Crystal, Symmetry, Case, Method, Remark, Result, experiment
K2Sn3Te5, C2/m, "(100) surface, 20.4 Å film", SCAN, doubtful: it includes the strain energy of another functional's geometry, surface energy 0.16 J/m², -
Hf4Co7Ge6, "Im-3m, no. 229", "iridium atom occupying a cobalt lattice site (IrCo) (6-fold site), 1 in 14", HSE06, -, density of states within about 0.4 eV of the Fermi level 0.350 states/eV per atom, -
Bi2PoSe2, R3m, "sheet, 1 layer", PET-MAD-S 1.6+D3(BJ) (machine-learned potential), -, cleavage energy 0.44 J/m², -
TiRu2Al, P4/mmm, "(110) surface, 8.5 Å film", PBEsol, -, work function 4.68 eV, -
Y4PdZn2Al (10-10) surface, "R-3m, no. 166", 7.2 Å film, r²SCAN, -, work function 3.24 eV, -
Y6NiGe2, "P-62m, no. 189", -, r²SCAN, -, density 5.417 g/cm³; mean distance to the nearest neighbour 3.009 Å; lattice constant a 7.855 Å; lattice constant c 4.230 Å; mean distance from Ge to its 9 nearest neighbours 3.121 Å, -
Cs2HgF4 (001) surface, "I4/mmm, no. 139", 7.1 Å film, N12-SX, -, calculated smallest direct gap 5.082 eV, -
AlB2-type niobium diboride, -, -, PBEsol, -, density of states within about 0.4 eV of the Fermi level 0.320 states/eV per atom, -
BaCaCdAs2 (100) surface, "Cmc21, no. 36", 4.4 Å film, HISS, doubtful: it includes the strain energy of another functional's geometry, surface energy 0.73 J/m², -
CsGaBiH, "P3m1, no. 156", -, AM05, -, calculated band gap 0.00 eV, -
KNa2Sb, Fm-3m, "(110) surface, 13.6 Å film", PBEsol, -, calculated band gap 0.41 eV, "KNa2Sb (cubic, Fm-3m): band gap = 1.0 eV (p-type photocathode)"
SnTe5, P2/m, -, HSE06, -, density of states within about 0.2 eV of the Fermi level 0.332 states/eV per atom, -